{"formula": "Ra2ScSbO6", "sg": "Fm-3m", "xc": "r²SCAN", "atomic volume [A^3/atom]": 14.5}
{"formula": "tetragonal ordered Sc5Hf0.5Zr0.5Ag4", "sg": "I4/mmm", "xc": "PET-MAD-S 1.6 (machine-learned potential)", "atomic volume [A^3/atom]": 20.8}
{"formula": "Ca4Cu2S5O", "sg": "C2/m", "xc": "GGA-PBEsol", "atomic volume [A^3/atom]": 18.8}
{"formula": "monoclinic Ag3AlO6Sc2", "sg": "C2/m", "xc": "GGA-PBEsol", "atomic volume [A^3/atom]": 12.6}
{"formula": "tetragonal CuNb2Sb3", "sg": "P-4m2", "xc": "PET-OMAD-S (machine-learned potential)", "atomic volume [A^3/atom]": 19.3}
{"formula": "monoclinic ordered Cd0.25Hg0.25Zn0.5Se", "sg": "Pm", "xc": "PET-MAD-S 1.6 (machine-learned potential)", "atomic volume [A^3/atom]": 25.9}
{"formula": "hexagonal AlPd2Sr", "sg": "P6_3/mmc", "xc": "r²SCAN", "atomic volume [A^3/atom]": 22.1}
{"formula": "Rb2CdNiF6", "sg": "Fm-3m", "xc": "MACE-MPA-0 (machine-learned potential)", "remark": "not the ground state", "atomic volume [A^3/atom]": 16.2}